| compound | space group | system | method | remark | result |
|---|---|---|---|---|---|
| rhombohedral tin sesquiselenide | R-3m, No. 166 | - | HISS | - | theoretical band-gap energy 0.00 eV |
| Y2Rh3PdIn2 | P3m1 | neutral Pd interstitial, 32-atom cell | HSE06 hybrid DFT | - | mean density of states in a window of roughly ±0.4 eV centred on E$_{F}$ 0.419 states/eV per atom |
| orthorhombic FeIr$_{3}$Zn$_{2}$ | Cmmm, No. 65 | (0 1 0) slab, 19.0 Å thick film | r2SCAN meta-GGA | - | surface energy per unit area 2.37 J m⁻² |
| orthorhombic Ag$_{2}$CdSiSe$_{2}$Te$_{2}$ | Fmm2, No. 42 | - | DFT (PBEsol) | - | E$_{f}$ -0.20 eV per atom |
| tetragonal Ta$_{2}$Ru$_{3}$Al | P4/mmm, No. 123 | (1 0 1) slab, 5.9 Å thick film | PET-MAD-S 1.6 (machine-learned potential) | - | surface energy per unit area 3.10 J m⁻² |
| LiSrCrF6 | P312 | neutral Cr interstitial, 27-atom cell, from the pure elements | DFT (PBEsol) | - | defect formation enthalpy ΔH$_{f}$ 3.28 eV |
| tetragonal CuAgMnSiS$_{4}$ | I-4, No. 82 | - | HSE06 hybrid DFT | - | crystallographic density D$_{x}$ 3.928 g cm⁻³; nearest-neighbor distance averaged over all atoms 2.254 Å; unit-cell parameter a 5.461 Å; length of lattice vector c 10.85 Å; Cu–neighbour distance averaged over the 4 closest atoms 2.332 Å; Ag–neighbour distance averaged over the 4 closest atoms 2.531 Å |
| tetragonal MgPt$_{5}$Pd$_{2}$ | I4/mmm, No. 139 | (1 0 0) slab, 3.9 Å thick film | r²SCAN+SOC | doubtful: it includes the strain energy of another functional's geometry | surface energy per unit area 1.98 J m⁻² |
| CaNbSi2O7 | C2 | neutral F interstitial, 33-atom cell | HSE06 hybrid DFT | - | mean density of states in a window of roughly ±0.4 eV centred on E$_{F}$ 0.244 states/eV per atom |
| monoclinic Sr$_{5}$CaO$_{6}$ | C2/m, No. 12 | phosphorus replacing oxygen (site 2 of 2), 1 out of 24 | r²SCAN+D3(BJ) | - | theoretical widest DOS gap near the Fermi level E$_{F}$ 2.001 eV; theoretical gap between the highest occupied and lowest unoccupied levels 0.730 eV |
| monoclinic LiCa$_{2}$Y$_{3}$S$_{6}$ | C2/m, No. 12 | - | DFT (PBEsol) | - | E$_{f}$ -2.10 eV per atom |
| tetragonal AuLi$_{4}$ | I4/m, No. 87 | - | r²SCAN+SOC | - | mean density of states in a window of roughly ±0.4 eV centred on E$_{F}$ 0.318 states/eV per atom |
| TiCoNi$_{2}$Al$_{2}$ | - | (010)-oriented film, approximately 12 Å thick, indexed in the unit cell of the ordered structure | DFT (PBEsol) | - | mean density of states in a window of roughly ±0.2 eV centred on E$_{F}$ 0.499 states/eV per atom |
| monoclinic Ga$_{6}$Al$_{2}$N$_{5}$P$_{3}$ | Pm, No. 6 | germanium replacing phosphorus (site 1 of 3), 1 out of 6 | PBEsol+D3 | - | theoretical gap between the highest occupied and lowest unoccupied levels 0.000 eV |
| orthorhombic HfZr$_{3}$Mo$_{2}$Si$_{4}$ | Amm2, No. 38 | - | PET-MAD-S 1.6 (machine-learned potential) | - | transverse sound velocity v$_{t}$ of the polycrystalline aggregate 3.971 km s⁻¹; Debye temperature from elastic wave velocities 508.8 K |
| monoclinic Sr$_{2}$MoAgO$_{6}$ | C2/m, No. 12 | - | DFT (PBEsol) | - | mean density of states in a window of roughly ±0.4 eV centred on E$_{F}$ 0.221 states/eV per atom |